## As1 Ni2 (space group #225), silver on the nickel site, 1 in every 16 substituted
MACE-MPA-0 (machine-learned potential) results
energy of substitution: 1.5 eV

## ordered W0.5Mo0.5Ge0.5Si1.5 (space group #99), gallium on the silicon site (next to 4 Ge, 1 Mo, 1 Si and 4 W), 1 in every 12 substituted
PET-MAD-S 1.6 (machine-learned potential) results
energy of substitution: 0.3 eV

## Heusler VNi2Al, tin on the aluminum site, 1 in every 8 substituted
r2SCAN meta-GGA results
energy of substitution: 1.1 eV

## ordered InP0.5As0.375Sb0.125 (space group #8), tin on the indium site (site 7 of 8), 1 in every 16 substituted
PET-OMat-S+D3(BJ) (machine-learned potential) results
energy of substitution: 0.4 eV

## ordered Ta0.1875Nb0.8125 (space group #38), tungsten on the tantalum site (next to 6 Nb and 2 Ta), 1 in every 6 substituted
r2SCAN+SOC results
remark: doubtful: it includes the strain energy of another functional's geometry
energy of substitution: -0.1 eV

## AlB2-type HfB2 (space group P6/mmm), Ta substituting for Hf, 1 in 8
DFT (PBEsol) results
energy of substitution: 1.0 eV

## chalcopyrite CuBSe2 (space group #122), sulfur on the selenium site, 1 in every 16 substituted
rMS-RPBEl results
remark: doubtful: it includes the strain energy of another functional's geometry
energy of substitution: -0.3 eV

## purple plague (gold dialuminide), gallium on the aluminum site, 1 in every 16 substituted
PET-OMat-S (machine-learned potential) results
energy of substitution: 0.3 eV

## C54 TiSi2 (space group Fddd), Pb substituting for Ti, 1 in 12
DFT (PBEsol) results
energy of substitution: 5.8 eV

## KZnSb (space group P-6m2), Li substituting for Zn, 1 in 8
DFT (PBEsol) results
energy of substitution: 0.0 eV

## AlB2-type yttrium diboride, strontium on the yttrium site, 1 in every 8 substituted
MACE-MPA-0 (machine-learned potential) results
energy of substitution: 2.9 eV

## delafossite CuInO2 (space group R-3m), Pd substituting for Cu, 1 in 7
r2SCAN meta-GGA results
energy of substitution: 1.0 eV

## L10 VRh, germanium on the rhodium site, 1 in every 16 substituted
r2SCAN-L results
remark: doubtful: it includes the strain energy of another functional's geometry
energy of substitution: 0.0 eV

## Hf1 In2 Pt4 Sc1 (space group #187), tungsten on the hafnium site, 1 in every 4 substituted
HSE06 hybrid DFT results
energy of substitution: 3.8 eV

## α-stannous sulfide (space group #62), beryllium on the tin site, 1 in every 16 substituted
TM results
remark: doubtful: it includes the strain energy of another functional's geometry
energy of substitution: 0.0 eV

## InGa4P4As (space group Cm), Sn substituting for Ga (site 3 of 4), 1 in 12
PET-OMat-S (machine-learned potential) results
energy of substitution: 1.0 eV

## Mn3N2 (trimanganese dinitride) (space group #139), beryllium on the manganese site (5-fold site), 1 in every 24 substituted
BEEF-vdW results
remark: doubtful: it includes the strain energy of another functional's geometry
energy of substitution: 0.0 eV

## ordered CdGeP1.5As0.5 (space group #5), silicon on the arsenic site, 1 in every 4 substituted
PBEsol+D3(BJ) results
remark: doubtful: it includes the strain energy of another functional's geometry
energy of substitution: 1.2 eV

## As6 Pt4 Sr1 (space group #15), tin on the arsenic site (site 2 of 3), 1 in every 24 substituted
DFT-LDA results
remark: doubtful: it includes the strain energy of another functional's geometry
energy of substitution: 1.0 eV

## M-type gadolinium orthotantalate, vanadium on the tantalum site, 1 in every 4 substituted
HSE06 hybrid DFT results
energy of substitution: 2.0 eV

## Ca1 Ga1 Si1 Sr1 (space group #38), tantalum on the calcium site, 1 in every 7 substituted
HSE06 hybrid DFT results
energy of substitution: 2.8 eV

## rock-salt zinc monoxide, sodium on the zinc site, 1 in every 27 substituted
r2SCAN meta-GGA results
energy of substitution: 0.8 eV

## In1 Ir2 W1 (space group #123), lead on the indium site, 1 in every 8 substituted
DFT-LDA results
remark: doubtful: it includes the strain energy of another functional's geometry
energy of substitution: 1.7 eV

## KPO2F2 (potassium difluorophosphate) (space group #62), arsenic on the phosphorus site, 1 in every 4 substituted
r2SCAN meta-GGA results
energy of substitution: 4.0 eV

## coesite (SiO2) (space group C2/c), Mg substituting for Si (site 2 of 2), 1 in 8
SevenNet-l3i5 (machine-learned potential) results
energy of substitution: 5.9 eV

## ordered Sc0.2In0.8N (space group #8), silicon on the indium site (site 4 of 4), 1 in every 12 substituted
DFT-LDA results
remark: doubtful: it includes the strain energy of another functional's geometry
energy of substitution: -2.4 eV

## B3 Ca1 N6 Sr4 (space group #229), phosphorus on the nitrogen site, 1 in every 12 substituted
SevenNet-l3i5 (machine-learned potential) results
energy of substitution: 1.7 eV

## full-Heusler MnCo2Si, tungsten on the manganese site, 1 in every 8 substituted
optB86b-vdW results
remark: doubtful: it includes the strain energy of another functional's geometry
energy of substitution: 1.5 eV

## MgCr2Te4 (space group I41/amd), Zn substituting for Cr, 1 in 8
DFT (PBEsol) results
energy of substitution: 0.2 eV

## wurtzite-derived beryllium silicon nitride, sodium on the silicon site, 1 in every 8 substituted
DFT (PBEsol) results
energy of substitution: 9.4 eV

## Ac2 Fe1 N3 (space group #71), oxygen on the nitrogen site (next to 2 Fe), 1 in every 18 substituted
DFT (PBEsol) results
energy of substitution: -3.2 eV

## C3 Ta5 Ti1 (space group #146), molybdenum on the tantalum site (site 2 of 3), 1 in every 20 substituted
PET-OMAD-S (machine-learned potential) results
energy of substitution: 0.6 eV